First-principles data

| formula | symmetry | case | expt. | functional | remark | result |
|---|---|---|---|---|---|---|
| polar orthorhombic (Pca21) Hf0.5Zr0.5O2 with Al on 12.5% of the cation sites, Ti on 6.25% of the cation sites and compensating vacancies on 3.12% of the O sites | - | stress-free, one quasi-random Hf13Zr13Al4Ti2O62 cell | - | r2SCAN+rVV10 | not checked against measurements; a more distorted form of the stress-free polar phase is lower | calculated band gap Eg (counting any defect levels) 3.20 eV |
| a-HfO2 with a surface OH coverage of 6.7 per nm² | - | tetrakis(dimethylamido)hafnium adsorbed on a full inhibitor layer of iodoethane (bound by EtI → C2H5* + I*; 1.7 per nm²), 1.19 nm² supercell | - | optB88-vdW//r2SCAN+rVV10 | not checked against measurements; crowded by its periodic images; includes a rearrangement of the surface; one patch of a glass that a learned potential made | molecular adsorption energy, E(surface + molecule) − E(surface) − E(molecule) -1.02 eV |
| HfO2:Ce (Pca2₁, Ce on 6.25% of cation sites) | - | Hf30Ce2O64 SQS (one configuration), (111) film strained biaxially by -3%, collective polarization reversal with role reversal of polar and spacer layers | - | r2SCAN+rVV10 | - | average anion displacement relative to the cations 0.580 angstrom; path-averaged dynamical charge of the anion -1.95 e |
| Ti5Si3 | P63/mcm | (10-10) surface, outer planes as cut: Si2/Ti2/Ti2/Ti2Si2 at depths of 0.0/0.4/0.9/2.5 Å | Ti5Si3 (P63/mcm): work function = 3.71 eV | RPBE//rev-vdW-DF2 | not checked against measurements | work function Φ 4.44 eV |
| SiH2(NMe2)2 adsorbed on bare Ir(111) | - | molecular adsorption, coverage 0.98 nm⁻² | - | r2SCAN+rVV10 | this method missed its lab check; at best metastable, as a reacted form is lower in r2SCAN+rVV10 | adsorption energy, defined as E(adsorbate/surface) − E(surface) − E(free adsorbate) -1.23 eV |
| hydroxylated β-Ga2O3(010), with 5.8 terminal OH and 5.8 bridging OH per nm² | - | surface Ga atom (bonded to 5 O; 1.9 Å below the surface's top heavy atom; one of 4 alike) | - | HSE06 ΔSCF on r2SCAN+rVV10 geometries | its lab check passed, but had no case like this; its calibration, in a metal, may not carry over | Ga 2p3/2 core-electron binding energy (CEBE) relative to vacuum after calibration to a single measured line 1122.76 eV |
| thermal ALD of TaN on N-terminated ε-TaN(10-11) from TaF5, then H2, then NH3 | - | doses: 10 Pa for 2 s then 100 Pa for 10 s then 100 Pa for 10 s, with 5 s purges | - | a mean-field microkinetic model on r2SCAN+rVV10//rev-vdW-DF2 (worse than guessing on published processes) | this model missed its lab check; the model lacks some of a nitride's states, so a lack of growth may be false; no growth of TaN; that may be false, as this functional puts deposition too far uphill | net number of N atoms deposited per unit area per cycle at 200 °C 0.00 atoms/nm²; net number of Ta atoms deposited per unit area per cycle at 200 °C 0.00 atoms/nm²; net number of N atoms deposited per unit area per cycle at 300 °C 0.024 atoms/nm²; net number of Ta atoms deposited per unit area per cycle at 300 °C 0.014 atoms/nm² |
| bare (110) face of molybdenum | - | reaction MoOF4 → MoOF3* + F* at a full inhibitor layer of acetylacetone (enol) (bound by Hacac → C5H7O2* + ½ H2; 3.3 per nm²), 1.54 nm² supercell | - | rev-vdW-DF2//r2SCAN+rVV10 | not checked against measurements; other bonds change too; the top may be a constrained point on the way into the layer | transition-state level, with the zero of energy at the separated reactants 0.78 eV |
| gas-phase dissociative ionization e⁻ + AlCl2(Me-amd) → AlCl(Me-amd) + Cl⁺ + 2 e⁻ | - | Me-amd: N,N'-dimethylacetamidinato | - | PBE0-D3(BJ)//ωB97X-D3(BJ) | not checked against measurements | thermochemical onset at 0 K 18.19 eV |
| Sc,W-codoped polar orthorhombic Hf0.5Zr0.5O2 (Pca2₁) with 6.25% Sc and 3.12% W on the cation sites | - | relaxed lattice parameters and positions (zero stress), one Zr15Hf14Sc2WO64 SQS, no configurational averaging | - | r²SCAN | not checked against measurements | a 5.264 angstrom; lattice parameter b 5.041 angstrom; lattice constant c 5.073 angstrom |
| cassiterite (SnO2) | - | oxygen vacancy, charge +1, spin 1/2, about C2v symmetry, nucleus: Sn with 5 O at 1.98 to 2.04 Å, 3.98 Å from the atom with the most spin | - | HSE | the isotropic part lacks core polarization | smallest-magnitude principal value of the ¹¹⁹Sn hyperfine tensor -965 MHz; principal ¹¹⁹Sn hyperfine coupling constant of intermediate magnitude -969 MHz; principal ¹¹⁹Sn hyperfine coupling constant of largest magnitude -1060 MHz |
| silicon vacancy close to the Si(001)/HfO2 interface | - | 4.6 Å into the Si from interface 1, the upper (001) face of Si against HfO2, at a site bonded to 4 Si, Fermi level at the VBM of Si, against Si | - | HISS | one site in one model; the defect moves or rebonds away from this site; not checked against measurements | defect formation energy in charge state 0 2.89 eV; defect formation energy in charge state -2 5.63 eV |
| zinc-blende Si0.5Ge0.5 | - | silicon vacancy paired with a phosphorus substitutional on germanium, an ordered alloy, charge -1, spin 1, about C3v symmetry, nucleus: Ge with 4 Si at 2.40 to 2.41 Å, 4.09 Å from the atom with the most spin, mean of 3 alike | - | PBEsol on HSE06 geometries | the ground state is unsure; the isotropic part lacks core polarization | ⁷³Ge Fermi contact hyperfine interaction -3.87 MHz; ⁷³Ge anisotropic hf coupling A_aniso (A∥ = A_iso + 2A_aniso) -0.71 MHz |
| conversion of adsorbed Mo(NH)Cl3 to adsorbed Mo(HCl)NCl2 on Mo/N-terminated β-Mo2N(001) | - | - | - | rev-vdW-DF2 | this method missed its lab check; the program warned about an electronic state; no saddle was found on the path | maximum energy along the proposed reaction path, relative to the adsorbed reactant 2.19 eV |
| unimolecular decomposition of AuCl(PH3)(g) to Au(PH3)(g) and Cl(g) | - | - | - | B2GP-PLYP-D3(BJ)//ωB97X-D3(BJ) | not checked against measurements | bond dissociation energy at 0 K 4.45 eV |
| Sc-substituted wurtzite AlN (50% cation-site substitution) | - | relaxed lattice parameters and positions (zero stress), one Al24Sc24N48 SQS, no configurational averaging | - | HSE | - | a 3.382 angstrom; lattice constant c 4.832 angstrom |
| diamond cubic Si | Fd-3m, No. 227 | interstitial nitrogen atom paired with an interstitial nitrogen atom, charge 0, C2h symmetry, local vibrational mode: the 3rd highest of 8, shared by the defect's N and N | - | HSE06 at r2SCAN's lattice | - | ω_harm (64-site cell, 1 k-point) 787 cm-1 |
| gas-phase reaction SiMe2F2 → SiMe2F + F | - | - | - | a collision-limit estimate on r2SCAN-D4//PBE0-D3(BJ) | not checked against measurements | log10 of an upper bound on the high-pressure rate constant in s⁻¹ at 200 °C -55.6; log10 of an upper bound on the high-pressure rate constant in s⁻¹ at 300 °C -42.8; log10 of an upper bound on the high-pressure rate constant in s⁻¹ at 400 °C -33.8 |
| layered-hexagonal AlN with zero layer buckling imposed | - | film constrained in plane to the (0001) net of the wurtzite phase, equibiaxial strain -1% | - | DFT-LDA | not checked against measurements | energy relative to the wurtzite film 490.9 meV per formula unit |
| oxygen vacancy near the interface between a HfO2/SiO2 stack and Si0.75Ge0.25(001) strained to the silicon lattice | - | 0.7 Å into the amorphous SiO2 from interface 1, the upper (001) face of Si0.75Ge0.25 against SiO2, total charge +1, reaction: among the atoms of Si-H-Si, a step that breaks Si-H and forms Si-Si and O-H | - | r2SCAN + harmonic transition-state theory | one path at one site in one model; a more direct path may be much lower; the products have a lower arrangement; only H's modes are counted; no tunnelling; not checked against measurements | kH/kD for the reverse reaction at 125 °C 4.3; kH/kD for the reverse reaction at 400 °C 2.5 |
| Ge-N bond-breaking reaction in wet etching of an oxidized germanium nitride surface (modeled as the cluster Ge(OH)3-NHGe(OH)3) by aqueous OH⁻ | - | 3 additional explicit water molecules, 1 M etchant, associative mechanism | - | ωB97M-V/C-PCM//B3LYP-D4 | this method missed its lab check; in ωB97M-V/SMD it lies below a neighboring minimum, so is no barrier from that side | fourth transition-state free energy with respect to infinitely separated reactants (germanium–nitrogen bond cleavage, 25 °C) -15.8 kJ mol⁻¹ |
| subsurface interstitial H under the Si-terminated CoSi2(111) surface | - | the most weakly bound atom of an adsorbed layer of 10.1 H atoms/nm² (5 per cell), with the others left on the surface, most stable site up to 2.58 Å deep | - | rev-vdW-DF2 | this method missed its lab check on pure metals; the thin clean slab is slightly more stable with its upper planes slid | energy relative to the H adatom 1.25 eV |
| amorphous indium gallium zinc oxide (In:Ga:Zn = 3:1:1 in atomic ratio) with interstitial hydrogen | - | averaged over sites | - | r²SCAN | a learned potential made the glass; not checked against measurements; in r2SCAN it would probably ionise first at some sites | lowest saddle-point energy relative to the initial site for one H hop between metals, q = -1 0.73 eV |
| Pbcn Hf0.5Zr0.5O2 (111) slab in vacuum (5 cation layers) | - | Miller indices referred to a 4.9 × 5.7 × 5.2 Å cell, alternating Hf and Zr planes, 4 H2O adsorbed per 48 Å² cell on each surface | - | r2SCAN+rVV10 | not checked against measurements; some molecules are loosely bound and turn easily; sensitive to the arrangement of H | size of the vacuum-level shift from one face to the other 0.75 eV; IE shift vs. bare film (from bulk Ev, avg. of both faces) -0.72 eV |